crystal & space group & case & functional & theoretical width of the largest electronic gap close to E$_{F}$ [eV] & theoretical E$_{LUMO}$ − E$_{HOMO}$ [eV] \\
\hline
Ga$_{3}$P$_{2}$As & Pm & Te substitutional on As (Te$_{As}$) (site 1 of 2), dopant: Te, 12.5% & hybrid DFT (HSE06) & 1.977 & 0.000 \\